NiAl (space group Pm-3m), randomly placed Re atoms on Ni sites, 2.8 per 100 lattice sites, or 6% of the Ni sites; PBEsol; RMS atomic displacement from lattice sites 0.04 Å; ε₁,max over all cells, relative to the perfect crystal at equal volume, ±2 points 0.3 %
Ir (space group Fm-3m), randomly placed Hf atoms on Ir sites, 2.9 per 100 lattice sites; PBEsol; RMS atomic displacement from lattice sites 0.03 Å; ε₁,max over all cells, relative to the perfect crystal at equal volume, ±2 points 0.1 %
Co₂Si (dicobalt silicide) (space group #62), randomly distributed Si vacancies, 12.0 per 100 lattice sites, i.e. 36% of the Si sublattice, ferromagnetic initialization; PBEsol (remark: the lattice partly rebuilt itself on relaxing; a cell changed shape, which a film might not allow; not fully relaxed); RMS atomic displacement from lattice sites 0.72 Å; ε₁,max over all cells, relative to the perfect crystal at equal volume, ±2 points 5.6 %
Ru (elemental ruthenium) (space group #194), random distribution of Ge on the Ru sublattice, defect-to-lattice-site ratio 12.0:100; PBEsol; RMS atomic displacement from lattice sites 0.07 Å; ε₁,max over all cells, relative to the perfect crystal at equal volume, ±2 points 0.6 %
W (wolfram) (space group #229), random distribution of Cr on the W sublattice, defect-to-lattice-site ratio 25.0:100; PBEsol; RMS atomic displacement from lattice sites 0.05 Å; ε₁,max over all cells, relative to the perfect crystal at equal volume, ±2 points 0.1 %
CoSi2 (space group Fm-3m), randomly placed interstitial C atoms, 12.1 per 100 lattice sites, begun near sites of Co, with those atoms pushed between the sites instead; PBEsol (remark: the lattice partly rebuilt itself on relaxing; a cell changed shape, which a film might not allow; not fully relaxed; cells with the interstitials begun elsewhere end lower); RMS atomic displacement from lattice sites 0.98 Å; ε₁,max over all cells, relative to the perfect crystal at equal volume, ±2 points 3.6 %; average number of silicon atoms coordinating an interstitial 4.2; average number of cobalt atoms coordinating an interstitial 0.1
TiSi (titanium monosilicide) (space group #62), random distribution of Ti on the Si sublattice, 3.1 per 100 lattice sites, i.e. 6% of the Si sublattice, ferromagnetic initialization; PBEsol (remark: relaxed without spin); RMS atomic displacement from lattice sites 0.10 Å; ε₁,max over all cells, relative to the perfect crystal at equal volume, ±2 points 1.3 %